{"compound": "(010)-oriented In2Se6Ti3 surface", "space_group": "C2/m", "system": "slab thickness = 5.3 Å", "method": "hybrid DFT (HSE06)", "remark": "doubtful: it includes the strain energy of another functional's geometry", "surface energy γ [J m-2]": 0.44}
{"compound": "(11-20)-oriented ClF6K surface", "space_group": "R-3", "system": "slab thickness = 3.7 Å", "method": "hybrid DFT (HSE06)", "remark": "doubtful", "surface energy γ [J m-2]": 0.07}
{"compound": "AlAsGa2In3N5", "space_group": "Cm", "method": "DFT (PBEsol)", "mean atomic volume [A^3/atom]": 14.8}
{"compound": "AlAsGa2P2", "space_group": "Pmm2", "system": "V_Al^0 (next to 2 As and 2 P), 24-atom cell, μi = μi(pure element)", "method": "hybrid DFT (HSE06)", "remark": "doubtful: it includes the strain energy of another functional's geometry", "ΔEf [eV]": 5.08}
{"compound": "Ge4Nb3Ti2Zr", "space_group": "Amm2", "method": "MS1", "D(E) averaged from about 0.4 eV below to about 0.4 eV above EF [states/eV per atom]": 0.423}
{"compound": "Ag2CuSnTe4", "space_group": "I-42m", "method": "DFT (r2SCAN)", "a-axis lattice constant [Å]": 6.146, "c-axis length [Å]": 13.08}
{"compound": "Al2As3Ga2Sb", "space_group": "Cm", "system": "V_Ga^0 (site 1 of 4), 48-atom cell, μi = μi(pure element)", "method": "DFT (PBEsol)", "remark": "doubtful", "ΔEf [eV]": 3.25}
{"compound": "ordered GaAs0.125Sb0.875", "space_group": "Amm2", "system": "As_Sb^0 (site 3 of 4), 32-atom host supercell", "method": "r2SCANh", "calculated largest energy gap near the Fermi level [eV]": 0.653, "calculated energy of the lowest unoccupied state relative to the highest occupied state [eV]": 0.653}
{"compound": "Fe3Mn", "space_group": "I4/mmm", "method": "DFT (PBEsol)", "remark": "doubtful", "stiffness matrix element C12 [GPa]": 206.9, "stiffness matrix element C13 [GPa]": 147.8, "stiffness matrix element C33 [GPa]": 343.8, "stiffness matrix element C44 [GPa]": 216.3, "largest atomic spin magnetic moment [μ_B]": 1.785, "Poisson's ratio (Voigt–Reuss–Hill average)": 0.214}
{"compound": "SbAt3", "space_group": "R-3", "system": "sheet, 3 layers", "method": "DFT-LDA", "cleavage energy Ecl [J m-2]": 0.20}
{"compound": "MnNi5", "space_group": "Cmmm", "system": "(100) surface, 5.2 Å film", "method": "DFT (r2SCAN)", "E_vac − EF [eV]": 4.67}
{"compound": "(11-20)-oriented La2PSr surface", "space_group": "R3m", "system": "slab thickness = 4.1 Å", "method": "hybrid DFT (HSE06)", "E_vac − EF [eV]": 2.43}